DFT results

formula & symmetry & functional & R(450 nm) [%] & R(550 nm) [%] & R(633 nm) [%] & R(650 nm) [%] \\
\hline
Zn₆AgNiBa₂ & Fm3̄m & r²SCAN & 59 & 59 & 57 & 56 \\
La3Al & Pm-3m & r²SCAN & 68 & 70 & 71 & 70 \\
Fe₂USi₂ & I4/mmm & r²SCAN & 45 & 51 & 51 & 51 \\
Al₄PdRhSr₂ & Amm2 & r²SCAN & 37 & 47 & 60 & 61 \\
In₂CuRh₄Sc & P4/mmm & r²SCAN & 50 & 55 & 55 & 55 \\
Cu₂Bi₂CaO₄Te₂ & I4/mmm & r²SCAN+rVV10 & 19 & 11 & 9 & 10 \\
Zn₂RuLa₂ & C2/m & r²SCAN & 56 & 58 & 59 & 59 \\
Cr₂W₅V₅ & C2/m & r²SCAN & 56 & 58 & 58 & 58 \\
RhBaSi₂ & Cmcm & r²SCAN & 37 & 36 & 43 & 45 \\
Ba2Ag5Ga4 & Fmmm & r²SCAN & 55 & 58 & 63 & 64 \\
Y3Mg3Ni2 & C2/m & r²SCAN & 55 & 55 & 53 & 53 \\
GaIn₂Rh₂ & Immm & r²SCAN & 37 & 44 & 52 & 53 \\
Ga₄In & I4/mmm & r²SCAN & 81 & 80 & 79 & 79 \\
CoPd3In2Se6 & P-3m1 & r²SCAN & 48 & 49 & 52 & 52 \\
Co₆ScSi₆ & P6/mmm & r²SCAN & 43 & 34 & 42 & 47 \\
Ag2ZnSnTe4 & I-42m & r²SCAN+rVV10 & 33 & 28 & 28 & 28 \\
Sc2RuAl & P4/mmm & r²SCAN & 50 & 50 & 51 & 51 \\
Ga₅Zn₂Ag₄ & C2/m & r²SCAN & 80 & 81 & 82 & 82 \\
Pd₅Se₈ & F4̄3m & r²SCAN & 53 & 53 & 57 & 56 \\
Ga₃RhSc₄ & Pmm2 & r²SCAN & 44 & 48 & 55 & 56 \\
AlGaLa₂ & Amm2 & r²SCAN & 59 & 57 & 53 & 52 \\
Zr5Al & Cmmm & r²SCAN & 55 & 57 & 60 & 61 \\
RuYSi₃ & I4mm & r²SCAN & 54 & 54 & 56 & 56 \\
Al₂AgNi & P4/mmm & r²SCAN & 59 & 53 & 55 & 55 \\